Simulation summary

Compound, Symmetry, System, Theory, Remark, Isotropic component of the germanium-73 hyperfine tensor [MHz], Anisotropic ⁷³Ge hyperfine coupling constant b (A∥ = a + 2b) [MHz]
diamond-cubic Ge, Fd-3m, "Pt on Ge's site, at the measured lattice, charge -1, spin 1/2, about Cs symmetry, nucleus: Ge with 4 Ge at 2.45 Å, 6.2 Å from the atom with the most spin, mean of 2 alike", PBEsol on HSE06 geometries, "not a gapped ground state in this method; sensitive to the k-mesh; rough, as it's sensitive to the k-mesh; the isotropic part lacks core polarization", -8.67, -1.01
rutile GeO2, P42/mnm, "Tc on Ge's site, charge +2, spin 1/2, about D2h symmetry, nucleus: Ge with 6 O at 1.84 to 1.92 Å, 2.96 Å from the atom with the most spin, mean of 2 alike", DD-PBE0 on HSE06 geometries, the isotropic part lacks core polarization, -31.9, -1.30